Formula  Case  Theory  Remark  Result
amorphous phase of In-Ga-Zn-O with 5:1:3 cation stoichiometry  Zn atom (bonded to 4 O; 3.95 Å from the defect) at interstitial H (charge -1; as H on metal; nearest metals In at 1.8 Å, Zn at 1.9 Å, In at 2.3 Å, Ga at 2.5 Å and Zn at 3.4 Å)  HSE06 on r²SCAN geometries  such values missed their lab check; a learned potential made the glass; usually not the lowest form at this charge  quadrupole coupling C_Q of ⁶⁷Zn 17.2 MHz
amorphous InGaZnO4 of low density (4.75 g/cm³)  Zn atom (neighbours O at 1.88, 1.97 and 1.98 Å; H at 1.74 Å; nearest metal In at 2.99 Å; 1.74 Å from the defect) at an O vacancy holding one H (charge +1; as H on metal; the missing O was bonded to 1 In, 1 Ga and 1 Zn; nearest metals In at 2.0 Å, Zn at 2.0 Å, Ga at 3.4 Å, In at 3.6 Å and Zn at 4.1 Å)  DFT (r2SCAN)  such values missed their lab check; a learned potential made the glass  quadrupole coupling C_Q of ⁶⁷Zn -19.3 MHz; field-gradient asymmetry η 0.84
amorphous phase of In-Ga-Zn-O with 3:1:2 cation stoichiometry  Zn atom (bonded to 4 O; 3.04 Å from the defect) at interstitial H (charge -1; as a hydroxyl; nearest metals Zn at 2.4 Å, Zn at 2.4 Å, Zn at 2.5 Å, In at 2.8 Å and In at 2.9 Å)  HSE06 on r²SCAN geometries  such values missed their lab check; a learned potential made the glass; metals trap two of the electrons, and in HSE06 such forms are almost never as stable as charge +1; the sign means little, as η is near 1  quadrupole coupling C_Q of ⁶⁷Zn -15.4 MHz
amorphous phase of In-Ga-Zn-O with 1:1:2 cation stoichiometry  Zn atom (bonded to 3 O; to 4 O without the defect; 1.65 Å from the defect) at an O vacancy (charge 0; the missing O was bonded to 1 Ga and 2 Zn; nearest metals Ga at 1.5 Å, Zn at 1.6 Å, Zn at 1.7 Å, Zn at 3.2 Å and Ga at 3.3 Å)  HSE06 on r²SCAN geometries  such values missed their lab check; a learned potential made the glass  quadrupole coupling C_Q of ⁶⁷Zn 17.8 MHz
amorphous In-Ga-Zn oxide (In:Ga:Zn = 2:1:2)  Zn atom (bonded to 4 O; to 5 O without the defect; 3.84 Å from the defect) at an O vacancy (charge 0; the missing O was bonded to 1 In and 2 Ga; nearest metals Ga at 1.6 Å, Ga at 1.6 Å, In at 2.7 Å, Ga at 3.2 Å and Zn at 3.3 Å)  HSE06 on r²SCAN geometries  such values missed their lab check; a learned potential made the glass  quadrupole coupling C_Q of ⁶⁷Zn 15.5 MHz
amorphous phase of In-Ga-Zn-O with 10:1:1 cation stoichiometry  Zn atom (bonded to 5 O; 2.29 Å from the defect) at interstitial H (charge -1; as a hydroxyl; nearest metals Zn at 2.3 Å, Ga at 2.4 Å, In at 2.6 Å, In at 2.6 Å and In at 2.9 Å)  DFT (r2SCAN)  such values missed their lab check; a learned potential made the glass; it may ionize in a larger cell; metals trap two of the electrons, and in HSE06 such forms are almost never as stable as charge +1; includes a lasting rearrangement of the glass  quadrupole coupling C_Q of ⁶⁷Zn -28.4 MHz; field-gradient asymmetry η 0.56
amorphous phase of In-Ga-Zn-O with 2:2:1 cation stoichiometry  Zn atom (bonded to 4 O at 1.93 to 2.14 Å), non-defective cell, melt-quench realization 3  HSE06 on r²SCAN geometries  such values missed their lab check; a learned potential made the glass  quadrupole coupling C_Q of ⁶⁷Zn 21.3 MHz
amorphous phase of In-Ga-Zn-O with 1:1:4 cation stoichiometry  Zn atom (bonded to 4 O; to 5 O without the defect; 2.07 Å from the defect) at an O vacancy holding one H (charge -1; as H on metal; the missing O was bonded to 1 Ga and 2 Zn; nearest metals Zn at 1.6 Å, Zn at 1.7 Å, Zn at 2.1 Å, Zn at 2.2 Å and Zn at 3.3 Å)  DFT (r2SCAN)  such values missed their lab check; a learned potential made the glass; it may ionize in a larger cell; metals trap two of the electrons, and in HSE06 such forms are almost never as stable as charge +1; includes a lasting rearrangement of the glass  quadrupole coupling C_Q of ⁶⁷Zn 33.3 MHz; field-gradient asymmetry η 0.63